crystal, system, functional, remark, ¹⁷O quadrupole coupling constant (C_Q) [MHz], ηQ
non-crystalline InGaZnO₄ formed by cooling at 3 kelvin per picosecond, "O atom (neighbours Ga at 1.86 Å (which has 4 O), Ga at 1.99 Å (5 O), In at 2.23 Å (5 O), In at 2.28 Å (5 O); 2.23 Å from the defect) at an O vacancy holding one H (charge -1; as H on metal; the missing O was bonded to 3 In; nearest metals In at 1.6 Å, In at 2.1 Å, In at 2.2 Å, Ga at 2.9 Å and Ga at 3.5 Å)", r²SCAN, "such values missed their lab check; a learned potential made the glass; metals trap two of the electrons, and in HSE06 such forms are almost never as stable as charge +1", -3.08, 0.64